Calculated properties

[DFT (LDA)] Ba6S5Te (C2/m) (remark: doubtful: it includes the strain energy of another functional's geometry): formation energy from the elements = -2.11 eV atom⁻¹
[DFT (PBEsol)] WNbB (Cmcm): formation energy from the elements = -0.55 eV atom⁻¹
[DFT (PBEsol)] Zn4S3Se (R3m): formation energy from the elements = -0.78 eV atom⁻¹
[hybrid DFT (HSE06)] cubic ZrMnF6: formation energy from the elements = -3.59 eV atom⁻¹
[DFT (r2SCAN)] Ga2Al2N3Sb (Cmm2): formation energy from the elements = -0.31 eV atom⁻¹
[RPA@r2SCAN] RhAgS2 (R3m): formation energy from the elements = -0.43 eV atom⁻¹
[hybrid DFT (HSE06)] Ba4AsBrCl4 (Cm): formation energy from the elements = -2.37 eV atom⁻¹
[optB88-vdW] MgBaAsBr (P4/nmm): formation energy from the elements = -1.61 eV atom⁻¹
[BEEF-vdW] Al2NiMo (Fm-3m): formation energy from the elements = -0.23 eV atom⁻¹
[hybrid DFT (HSE06)] HgPb6STe6 (R3m): formation energy from the elements = -0.40 eV atom⁻¹
[DFT (PBEsol)] CdNiCo2N (P4/mmm): formation energy from the elements = -0.07 eV atom⁻¹
[rMS-RPBEl] Au5SiP (P4/mmm) (remark: doubtful: it includes the strain energy of another functional's geometry): formation energy from the elements = 0.19 eV atom⁻¹